First-principles data

Compound, Case, Functional, Remark, Fermi-referenced Mo 3d5/2 XPS binding energy calibrated to a single measured peak [eV], Mo 3d5/2 binding energy shift relative to the substrate peak [eV]
O(2×1)/Mo(110) with threefold-hollow adsorption at θ_O = 0.5, "surface Mo atom (bonded to H, O and 10 Mo; 1.2 Å below the adsorbate-free surface's top heavy atom) beside reacted H2S (split into SH (on Mo) and H (on Mo)), coverage 0.89 per nm²", RPBE ΔSCF on r²SCAN+rVV10 geometries, other products may be lower, 228.03, 0.13